Calculated properties

* BaAuTeF [P4/nmm]: HSE03 calculated energy gap 1.2 eV
* ordered PbHf0.5Ti0.5O3 [Pmm2, no. 25]: HSE calculated energy gap 3.7 eV
* Si3CGe2 [P3m1], -1% biaxial strain in the (10-10) plane: vdW-DF calculated energy gap 0.0 eV
* cubic perovskite LaAlO3: HSE06@PBE calculated energy gap 5.1 eV; vs experiment: LaAlO3 (perovskite): band gap 5.6 eV (d-state bandgap)
* As4OSe4Te [Cm, no. 8]: PBE+D3(BJ) calculated energy gap 0.0 eV
* ordered Ge0.875Si0.125 [P3m1, no. 156], (0001) in-plane biaxial strain of +2%: GGA-PBEsol calculated energy gap 0.0 eV
* ordered Hf0.5Ti0.5C [R-3m, no. 166]: vdW-DF-cx calculated energy gap 0.0 eV
* FeSbO4 [Cmmm, no. 65], +2.4% [010] uniaxial strain: r²SCAN calculated energy gap 1.5 eV
* Co3ZnSi5 [P3m1], +3.6% biaxial strain in the (0001) plane: r²SCAN calculated energy gap 0.0 eV
* Ni3Cu2Al5 [P4/mmm, no. 123], +3% axial strain along [110] at fixed cross-section: GGA-PBE calculated energy gap 0.0 eV
* GeSiO4 [R-3m]: HSE06@PBE calculated energy gap 5.6 eV
* ordered AgInSe0.5Te1.5 [C2, no. 5], (001) in-plane biaxial strain of -1.2%: B3LYP calculated energy gap 1.3 eV
* calcium-ferrite-type CaCo2O4: GGA-PBE calculated energy gap 0.6 eV
* thortveitite-type Cd2As2O7 [C2/m, no. 12]: PBE+D3(BJ) calculated energy gap 1.7 eV
* Ta3VO10 [Amm2], -0.8% biaxial strain in the (001) plane: r²SCAN calculated energy gap 2.4 eV
* ordered W0.5Mo0.5Te2 [P-3m1, no. 164]: HSE06@PBE calculated energy gap 1.1 eV
* alpha-Na2CO3: r²SCAN calculated energy gap 4.0 eV
* VSnSe4, 2D form, +0.75% in-plane biaxial strain: PW91 calculated energy gap 0.0 eV
* tetragonal WSi2 [I4/mmm, no. 139], (100) in-plane biaxial strain of -1.5%: GGA-PBEsol calculated energy gap 0.0 eV; vs experiment: WSi2 (hexagonal, P6222): band gap 0.4 eV (film, thermal gap from intrinsic region above 800 K, metastable phase, sheet resistivity vs temperature)
* GaAlN2 [P3m1]: rSCAN calculated energy gap 3.5 eV
* ordered Sc0.5In0.5N [R-3m, no. 166]: GW (G0W0 from PBE) calculated energy gap 2.6 eV
* Te5Se7 [P1], +2% biaxial strain in the (001) plane, other dimensions held: r2SCAN+D3(BJ) (remark: doubtful: it relaxed to a cell whose proportions differ from the given one's by over 8%) calculated energy gap 0.4 eV
* Nb2WVO8 [Cmm2, no. 35], (001) in-plane biaxial strain of -1.5%: HSEsol calculated energy gap 0.0 eV
* In5P4As [R3m], +6.75% shear strain between [0001] and [1-100]: HSE calculated energy gap 0.9 eV